Simulation summary

CoNiPd [P3m1], -1.5% biaxial strain in the (11-20) plane | MACE-MPA-0 (machine-learned potential) | energy relative to the unstrained cell 6.331 meV/atom | mean in-plane stress, positive in tension -5.404 GPa
ordered Sn$_{0.2}$Si$_{0.8}$C [R3m], +2% biaxial strain in the (10-10) plane | LDA (remark: doubtful) | energy relative to the unstrained cell 13.21 meV/atom
Al$_{2}$Ti [Cmmm], -3.6% biaxial strain in the (001) plane | EAM (force field) | energy relative to the unstrained cell 28.61 meV/atom | mean in-plane stress, positive in tension -8.179 GPa
F$_{6}$InY [P4/mmm], +0.75% biaxial strain in the (110) plane | r²SCAN+SOC | energy relative to the unstrained cell 0.855 meV/atom | mean in-plane stress, positive in tension 0.959 GPa
MgO$_{3}$Si [R32], -2.4% uniaxial strain along [1-100] | GGA-PBE | energy relative to the unstrained cell 5.133 meV/atom | uniaxial stress, positive in tension -7.550 GPa
In3GaTe4, sheet, +1.5% biaxial strain in its plane | PET-OMAD-S+D3(BJ) (machine-learned potential) | energy relative to the unstrained cell 3.018 meV/atom | mean in-plane stress, positive in tension 0.822 N/m
GaIn$_{2}$O$_{6}$Sc [R3], -2% biaxial strain in the (0001) plane | LDA | energy relative to the unstrained cell 10.56 meV/atom | mean in-plane stress, positive in tension -7.519 GPa
CoNiSi$_{4}$ [C2/m], -2.4% uniaxial strain along [100] | PET-OMat-S (machine-learned potential) | energy relative to the unstrained cell 3.892 meV/atom | uniaxial stress, positive in tension -4.115 GPa